Task: estimate the RPBE result for a single Al adatom at an A step (with a square microfacet) of Pt(111).
Answer: total-energy difference, adatom at the base of the step minus adatom on the terrace -1.090 eV

Q: What does GGA-PBEsol give for a lone copper adatom at a close-packed Cu(100) step?
A: The total-energy difference, adatom at the base of the step minus adatom on the terrace is -0.446 eV.

Task: estimate the GGA-PBEsol result for a single Cu adatom at a close-packed step on vicinal Mo(110).
Answer: total-energy difference, adatom at the base of the step minus adatom on the terrace -0.595 eV

Q: What does r2SCAN+rVV10 give for an isolated Rh adatom at an Mn-alloyed B-type step edge on Rh(111) (Mn in alternate edge sites) (remark: the adatom is metastable, as it's lower once it enters or rearranges the surface; the added element's arrangement is assumed)?
A: The total-energy difference, adatom at the base of the step minus adatom on the terrace is -0.862 eV.

Task: estimate the RPBE result for an isolated Ir adatom at an Sn-alloyed B-type step edge on Ir(111) (Sn in alternate edge sites) (remark: the adatom is metastable, as it's lower once it enters or rearranges the surface; the added element's arrangement is assumed).
Answer: total-energy difference, adatom at the base of the step minus adatom on the terrace -0.882 eV

Q: What does GGA-PBEsol give for one adsorbed Ru atom at a B-type step (triangular, {111}-like step face) on Ru(0001) (remark: functionals disagree on its spin)?
A: The total-energy difference, adatom at the base of the step minus adatom on the terrace is -0.710 eV.

Task: estimate the r2SCAN+rVV10 result for an isolated Cu adatom at the B-type step (triangular microfacet) on Al(111).
Answer: total-energy difference, adatom at the base of the step minus adatom on the terrace -0.965 eV